First-principles data

* monoclinic HZO (HfZrO4) [P21], point defect Au_Zr, alloy with an ordered atomic arrangement: r2SCAN with HSE06 band edges (remark: such peaks were too low in GaN) emission peak energy for radiative hole capture in charge state -2 1.94 eV